DFT results

Gd2AlGe6 (space group C2/m, no. 12) by PBE+U → calculated k-mesh bandgap (can be wider than the actual bandgap, values under 0.1 eV given as 0) 0.00 eV
Ba2CrSO6 (space group I4/mmm, no. 139) by PBE+U → calculated k-mesh bandgap (can be wider than the actual bandgap, values under 0.1 eV given as 0) 1.35 eV
In2Fe4O9 (space group Pbam, no. 55) by r2SCAN → calculated k-mesh bandgap (can be wider than the actual bandgap, values under 0.1 eV given as 0) 0.95 eV
NaLiFeF5 (space group P-1, no. 2) by PBE+U → calculated k-mesh bandgap (can be wider than the actual bandgap, values under 0.1 eV given as 0) 3.75 eV
Ni3AsO4F3 (space group R3, no. 146) by r2SCAN → calculated k-mesh bandgap (can be wider than the actual bandgap, values under 0.1 eV given as 0) 2.27 eV
SrYNiO4 (space group Pnma) by PBE+U → calculated k-mesh bandgap (can be wider than the actual bandgap, values under 0.1 eV given as 0) 0.00 eV
BiCrTiO5 (space group C2/m, no. 12) by r2SCAN → calculated k-mesh bandgap (can be wider than the actual bandgap, values under 0.1 eV given as 0) 1.21 eV
Ba3Cr2O6 (space group I4/mmm) by PBE+U → calculated k-mesh bandgap (can be wider than the actual bandgap, values under 0.1 eV given as 0) 0.25 eV
Y5Fe5Cd (space group Cmcm) by PBE → calculated k-mesh bandgap (can be wider than the actual bandgap, values under 0.1 eV given as 0) 0.00 eV
RbNi3Al8O17 (space group R3m, no. 160) by r2SCAN → calculated k-mesh bandgap (can be wider than the actual bandgap, values under 0.1 eV given as 0) 0.00 eV
Na2MnFeO3 (space group P212121) by PBE+U → calculated k-mesh bandgap (can be wider than the actual bandgap, values under 0.1 eV given as 0) 0.68 eV
Co2MoGe3 (space group Pmc21, no. 26) by PBE → calculated k-mesh bandgap (can be wider than the actual bandgap, values under 0.1 eV given as 0) 0.00 eV